DFT results

Q: What does HSE06 on r2SCAN geometries give for an O atom (bonded to 1 In and 3 Zn at 1.95 to 2.24 Å) in amorphous indium zinc oxide with an atomic In:Zn ratio of 1:1 (pristine, quenched model 2) (remark: such values missed their lab check; a learned potential made the glass)?
A: The C_Q(¹⁷O) is 2.81 MHz.

Q: What does r2SCAN+rVV10 give for Fe on W's site in 2H-WS2 in P63/mmc?
A: The Bader charge of the Fe atom in charge state +1 is 0.82 e, the Bader charge of the Fe atom in charge state 0 is 0.91 e, the Bader charge of the Fe atom in charge state -1 is 0.96 e, the Bader charge of the Fe atom in charge state -2 is 1.02 e and the Bader charge of the Fe atom in charge state -3 is 1.11 e.

Task: estimate the rev-vdW-DF2//r2SCAN+rVV10 result for dicarbonyl(cyclopentadienyl)(ethyl)ruthenium adsorbed on TiN(111), with a full layer of O in the places of the next N, and H on one O in three (0.93 nm² cell) (remark: not checked against measurements).
Answer: molecular adsorption energy (negative if bound) -0.80 eV

Task: estimate the DFT (r2SCAN) result for an O atom (bonded to 1 In, 2 Ga and 1 Zn at 1.88 to 2.35 Å) in amorphous In-Ga-Zn-O (In:Ga:Zn = 3:1:2) (pristine, quenched model 4) (remark: such values missed their lab check; a learned potential made the glass).
Answer: C_Q(¹⁷O) 2.47 MHz and asymmetry parameter η of the electric field gradient tensor 0.84

Task: estimate the LAK + Boltzmann transport with a constant mean free path result for LiPd in P-6m2 (r2SCAN structure) (remark: the same calculation in r2SCAN missed its lab check; so anisotropic that a polycrystal's value can lie far from the mean).
Answer: Hall carrier density at 295 K from the absolute value of the average Hall coefficient 3.10 ×10²² cm⁻³ and Hall mobility at 295 K divided by the mean free path in nm 1.65 cm²/(V s)

Task: estimate the RPBE result for diffusion of chlorine atoms through the body-centred cubic molybdenum lattice (remark: the same calculation in r2SCAN missed its lab check).
Answer: Ea (diffusion, incl. any defect formation) 2.99 eV

Q: What does r2SCAN+rVV10 give for wurtzite Al₀.₆₇Sc₀.₃₃N with 8.33% Y on the cation sublattice (ε = -1% (biaxial), (0001) film, Al₂₈Sc₁₆Y₄N₄₈ SQS supercell, collective wurtzite-to-wurtzite inversion via the layered-hexagonal geometry)?
A: The transition-state cell volume normalized per cation site is 21.70 Å3, the lattice parameter ratio c/a of the transition-state structure is 1.403 and the computed energy band gap (at the transition state) is 1.5 eV.

Q: What does RPBE//r2SCAN+rVV10 give for the etch step (*Si)3SiCl + HF(g) → (*Si)3SiF + HCl(g) (HF replacing Cl) on Si(111), with one Cl on each top Si atom (1.15 nm² cell) (remark: r2SCAN+rVV10 missed its lab check on barriers; a higher saddle may lie on the way)?
A: The forward barrier from the adsorbed state is 1.75 eV, the ΔE‡ measured from the separated reactants is 1.76 eV and the reverse barrier height measured from the adsorbed product state is 2.12 eV.

Q: What does DFT-PBEsol give for Zn-doped polar orthorhombic Hf₀.₅Zr₀.₅O₂ (Pca2₁) with Zn on 3.12% of cation sites and charge-compensating vacancies on 1.56% of O sites ((001) film, 0% biaxial strain, Zr₁₆Hf₁₅ZnO₆₃ SQS cell, single domain, axis 1 = long axis, axis 3 ∥ P (fluorite reference)) (remark: not checked against measurements)?
A: The elastic stiffness constant C11 is 354 GPa, the elastic stiffness constant C22 is 369 GPa, the elastic stiffness constant C33 is 370 GPa, the elastic stiffness constant C23 is 125 GPa, the elastic stiffness constant C13 is 111 GPa and the elastic stiffness constant C12 is 138 GPa.

Task: estimate the PBE0-D3(BJ)//ωB97X-D3(BJ) result for the gas-phase ion-pair dissociation e⁻ + GaBrI → GaI⁺ + Br⁻ + e⁻ (remark: not checked against measurements).
Answer: minimum energy thermochemically required for the reaction at 0 K 7.54 eV

Task: estimate the r2SCAN+rVV10 result for a top Mg atom (originally bonded to 5 F) carrying 2 Br (the surface has 2 F fewer) on MgF₂(110) surface (1.58 nm^2 surface supercell) (remark: a state may be metastable).
Answer: Bader charge of the Mg atom 1.77 e, Σq_Bader over the ligands -1.63 e, displacement of the Mg atom away from the surface 0.12 Å, shortest bond length between the Mg atom and the surface 1.94 Å and number of surface bonds retained by the Mg atom 4

Task: estimate the r2SCAN+rVV10 result for polar orthorhombic (Pca21) Hf0.5Zr0.5O2 (clamped to the polar phase's (001) plane at -1% biaxial strain, in its own lowest orientation, one quasi-random Hf16Zr16O64 cell) (remark: not checked against measurements).
Answer: computed energy band gap 4.6 eV

Task: estimate the RPBE on r2SCAN+rVV10 geometries result for Na adatom on a free-standing 1H-MoS₂ monolayer with a V_S2 column vacancy (top and bottom S of the same column missing) (remark: not checked against measurements).
Answer: barrier to cross the sheet from its landing position 6.52 eV

Task: estimate the DFT-PBEsol result for Al-doped tetragonal (P42/nmc) ZrO₂ with Al on 6.25% of cation sites and compensating vacancies on 1.56% of O sites (film constrained in plane to the (111) net of the polar phase, biaxially strained by -3%, own lowest-energy orientation, alloy modeled by one Zr₃₀Al₂O₆₃ SQS) (remark: the same calculation in r2SCAN+rVV10 missed its lab check).
Answer: energy relative to the antipolar Pbca film -45.4 meV per formula unit

Q: What does PBEsol on HSE06 geometries give for Ir on Si's site in α-quartz SiO2 in P3221 (charge 0, spin 3/2, about C1 symmetry, nucleus: Si with 4 O at 1.61 to 1.62 Å, 3.18 Å from the atom with the most spin) (remark: the isotropic part lacks core polarization)?
A: The isotropic ²⁹Si hyperfine parameter A_iso is -4.83 MHz and the anisotropic ²⁹Si hyperfine constant b (A∥ = a + 2b) is -0.80 MHz.

Q: What does DFT (r2SCAN) give for a Ga atom (bonded to 4 O; 3.88 Å from the defect) at interstitial H (charge -1; as a hydroxyl; nearest metals Ga at 2.2 Å, Ga at 2.7 Å, Ga at 3.0 Å, Ga at 3.2 Å and Ga at 3.3 Å) in Ga₂O₃ with an amorphous structure (remark: such values missed their lab check; a learned potential made the glass; metals trap two of the electrons, and in HSE06 such forms are almost never as stable as charge +1; includes a lasting rearrangement of the glass)?
A: The ⁷¹Ga quadrupole coupling constant (C_Q) is 14.3 MHz and the asymmetry parameter η of the electric field gradient tensor is 0.51.

Q: What does optB88-vdW//rev-vdW-DF2 give for the carbon-depositing step CNH₂* → NH₂* + C* on silicon-terminated Mo₃Si(110) (remark: not checked against measurements)?
A: The reaction energy with each species adsorbed separately is 0.06 eV.

Task: estimate the r2SCAN + Landauer transport result for the MnP-type NiSi(010) / 12.3 F atoms per nm² / MnP-type NiSi(010) junction (listed from the bottom up, close-packed rows parallel) (remark: this method missed its lab check on sharp joins of pure metals; an idealized interface).
Answer: RA 15.5 fΩ m², mean electron reflection probability 89.6 % and specific Landauer conductance (per unit area) 0.05775 ×10¹⁵ S/m²

Q: What does r2SCAN+rVV10 give for a free-standing (111) film of 4 cation layers cut from polar orthorhombic (Pca21) HfO2 (polar axis c, with 1 × (F⁻ added on the positive face and O replaced by F on the negative face) per 45 Å² cell) (remark: not checked against measurements)?
A: The mean bond length of fluorine with 2 cation neighbours on the negatively polarised face is 2.16 Å, the mean Bader charge on F atoms coordinated to 2 cations on the negatively poled surface is -0.78 e, the mean bond length of oxygen with 2 cation neighbours on the negatively polarised face is 1.99 Å, the mean Bader charge on O atoms coordinated to 2 cations on the negatively poled surface is -1.27 e, the mean bond length of oxygen with 3 cation neighbours on the negatively polarised face is 2.14 Å and the mean Bader charge on O atoms coordinated to 3 cations on the negatively poled surface is -1.33 e.

Task: estimate the optB88-vdW//rev-vdW-DF2 result for the OC(O)C(O)O adsorbate on Cu(111) (remark: the same calculation in rev-vdW-DF2 missed its lab check).
Answer: formation energy (gas-phase references: H₂O, CH₄, H₂) 4.26 eV

Task: estimate the hybrid DFT (HSE06) result for a substitutional Si impurity at the O site in GaInZnO₄ in R3m, #160 (site 3a, local environment Zn: 1, In: 3, mean bond length at the site 2.13 Å) (remark: this charge state isn't settled).
Answer: nearest-neighbour Si–O distance, charge state +6 1.62 Å, displacement of Si from the lattice site in charge state +6 2.36 Å, nearest-neighbour Si–O distance, charge state +4 1.62 Å and displacement of Si from the lattice site in charge state +4 3.09 Å

Task: estimate the PBEsol (partly with r2SCAN force constants) + T-matrix and Boltzmann transport result for a substitutional Zr impurity at the Ga site in 3C-GaP (N_defect = 1e20 cm^-3, charge state +1, free-carrier scattering omitted) (remark: the same calculation in r2SCAN missed its lab check on dopants that give free carriers; the defect's scattering is probably a little low; from a small supercell, whose images affect the defect strongly).
Answer: lattice thermal conductivity at 300 K with defect scattering from force-constant changes only 35.2 W/m·K

Q: What does r2SCAN+rVV10 give for the reaction Hf(NMe2)4 → C8H23HfN4* + H* (by C-H scission; Hf(NMe2)4 = tetrakis(dimethylamido)hafnium) at a full inhibitor layer of acetic acid (bound by AcOH + OH* → C2H3O2* + H2O; 3.8 per nm²) on non-crystalline RuO₂ skin on Ru(0001) carrying 3.8 OH groups per nm² (native oxide of ruthenium, modelled) (simulation cell cross-section 1.57 nm²) (remark: not checked against measurements; a product has no bond to the surface, and might desorb; one patch of a glass that a learned potential made)?
A: The energy change of reaction from isolated reactants to adsorbed products is -0.97 eV.

Task: estimate the BEEF-vdW on rescaled rev-vdW-DF2 geometries result for Al in place of one Si atom 5.4 Å below the Si-terminated C49-TiSi2(021) surface (axes a < c < b) (remark: the same calculation in rev-vdW-DF2 missed its lab check on pure metals; the real surface would probably be partly covered by its own adatoms).
Answer: substitution energy of Al for Si relative to bulk Al and bulk Si 0.32 eV